Calculated properties

- bare W(110), reaction Mo(PhEt)2 → C16H19Mo* + H* (by C-H scission; Mo(PhEt)2 = bis(ethylbenzene)molybdenum) at a full inhibitor layer of ethanol (bound by EtOH → C2H5O* + ½ H2; 6.7 per nm²), 1.48 nm² cell, gas at 10 Pa: transition-state theory on optB88-vdW//r2SCAN+rVV10 (remark: not checked against measurements; an unconfirmed saddle; assumes that the H is carried off; with estimated vibrations) log₁₀ of the net reaction rate per surface site (s⁻¹) at 150 °C, side reactions ignored -20.1, log₁₀ of the net reaction rate per surface site (s⁻¹) at 250 °C, side reactions ignored -16.8, log₁₀ of the net reaction rate per surface site (s⁻¹) at 350 °C, side reactions ignored -14.6
- a-SiO2 with an OH site density of 4.1 sites/nm², reaction O-H* + Ru(dmbd)(CO)3 → O-Ru(CO)3(dmbd·H)* (Ru(dmbd)(CO)3 = tricarbonyl(2,3-dimethylbutadiene)ruthenium) at a full inhibitor layer of (dimethylamino)trimethylsilane (bound by SiMe3(NMe2) + H* → SiC3H9* + C2H7N; 2.8 per nm²), A = 1.45 nm², P = 10 Pa: transition-state theory on r2SCAN+rVV10 (remark: not checked against measurements; a higher saddle may lie on the way; one patch of a glass that a learned potential made; the slab has a lower form; with estimated vibrations) log₁₀ of the net reaction rate per surface site (s⁻¹) at 150 °C, side reactions ignored -40.5, log₁₀ of the net reaction rate per surface site (s⁻¹) at 250 °C, side reactions ignored -33.4, log₁₀ of the net reaction rate per surface site (s⁻¹) at 350 °C, side reactions ignored -28.7
- pristine Mo(110), reaction MoO2Cl2 → MoO2Cl* + Cl* at a full inhibitor layer of 1,2,4-triazole (bound by triazole → C2H3N3*; 2.6 per nm²), A = 1.54 nm², P = 10 Pa: transition-state theory on optB88-vdW//r2SCAN+rVV10 (remark: not checked against measurements; the product can fall back, so it assumes a further step that takes 1 s; with estimated vibrations) log₁₀ of the net reaction rate per surface site (s⁻¹) at 250 °C, side reactions ignored -0.2, log₁₀ of the net reaction rate per surface site (s⁻¹) at 400 °C, side reactions ignored 0.7, log₁₀ of the net reaction rate per surface site (s⁻¹) at 550 °C, side reactions ignored 0.5
- a-HfO2 with an OH site density of 6.7 sites/nm², reaction O-H* + HfCl4 → O-HfCl3* + HCl at a full inhibitor layer of ethanethiol (bound by EtSH + OH* → C2H5S* + H2O; 3.3 per nm²), A = 1.19 nm², P = 10 Pa: transition-state theory on ωB97M-V//r2SCAN+rVV10 (remark: not checked against measurements; from a constrained structure, not a true saddle; one patch of a glass that a learned potential made; the separated products may be too high; with estimated vibrations) log₁₀ of the net reaction rate per surface site (s⁻¹) at 150 °C, side reactions ignored 4.0, log₁₀ of the net reaction rate per surface site (s⁻¹) at 250 °C, side reactions ignored 4.1, log₁₀ of the net reaction rate per surface site (s⁻¹) at 350 °C, side reactions ignored 4.1